Computed values

1. Sc₆Au₅Ag intermetallic (Cmmm), (0 1 0)-oriented surface, 21.5 Å slab: r²SCAN+SOC electronic density of states near the Fermi level (within about 0.2 eV) 0.735 states/eV per atom
2. Pt₂NiCu₃ intermetallic (I4₁/amd), (0 0 1)-oriented surface, 11.0 Å slab: r2SCAN electronic density of states near the Fermi level (within about 0.2 eV) 0.963 states/eV per atom